Calculated properties

## Ti2IrCu (P4/mmm)
r²SCAN results
reflectance dip wavelength: 440 nm
reflectivity at the dip: 43 %

## cubic perovskite barium ruthenate (Pm-3m)
r²SCAN results
reflectance dip wavelength: 710 nm
reflectivity at the dip: 5 %

## Sc4MgIr2Ga (R-3m)
r²SCAN results
reflectance dip wavelength: 530 nm
reflectivity at the dip: 36 %

## TiPd3Be2 (P4/mmm)
r²SCAN results
reflectance dip wavelength: 470 nm
reflectivity at the dip: 48 %